DFT results

We ran DFT (PBEsol) on the band of the rock of NH2 bonded to Si (the highest in wavenumber of 3 such; one mode per cell) at the reacting site after the step N-H* + Hf(NEtMe)4 → N-Hf(NEtMe)3* + HNEtMe on β-Si3N4(0001) with 6.0 NH2/nm² and 6.0 NH/nm² (1.5 nm² per periodic cell) (remark: not checked against measurements; the product may have lower forms) and found that its integrated IR absorption intensity per cell, polarised along the surface normal is 1.1 km/mol. We ran r²SCAN+rVV10 on the band of the bend of GaH bonded to three N (9 modes per cell) on GaN(0001), with H on three in four of the top Ga atoms (1.0 nm² per periodic cell) (remark: not checked against measurements; the slab has an unscreened polarization field) and found that its integrated IR absorption intensity per cell, polarised along the surface normal is 0.0 km/mol. When the band of the bend of H bonded to Ge and Si (the higher in wavenumber of 2 such; one mode per cell) at the reacting site after the step Cl* + H* → HCl(g) (with both atoms from the first of two neighbouring top atoms that aren't dimerised (SiH-Cl and GeH-H); each site atom also has an outer H) on otherwise H-covered Si(001)-2×1 (2.4 nm² cell) is calculated with rev-vdW-DF2 (remark: not checked against measurements; the product may have lower forms), the integrated IR absorption intensity per cell, polarised along the surface normal is 0.0 km/mol. We ran r²SCAN+rVV10 on the band of the C-H stretch of CH bonded to two C and Ru (5 modes per cell) at the reacting site after the step O-H* + RuCp2 → O-Ru(C5H5)* + CpH on α-cristobalite SiO2(101) with 4.9 single silanols per nm² (1.6 nm² cell) (remark: not checked against measurements; the product may have lower forms) and found that its integrated IR absorption intensity per cell, polarised along the surface normal is 2.8 km/mol.